DFT results

NiCoGe₂ in Pmn2₁, +1% biaxial strain in the (001) plane; PBE; cell length a 3.440 Å; cell parameter along the b axis 5.371 Å; lattice constant c 5.890 Å; theoretical density 8.023 g/cc; average nearest-neighbor distance 2.348 Å; minimum first-shell coordination distance d_min of Ni 2.337 Å
C14 Fe₂Hf in P6₃/mmc, at 15 GPa; PBE; cell length a 4.800 Å; lattice constant c 7.838 Å; theoretical density 12.32 g/cc; average nearest-neighbor distance 2.528 Å; minimum first-shell coordination distance d_min of Fe 2.379 Å; maximum distance from Fe to its first-shell neighbors 2.421 Å; vs lab value: Fe2Hf (MgZn2 type (C14), P63/mmc) at ambient pressure: a = 4.978, c = 8.137 Å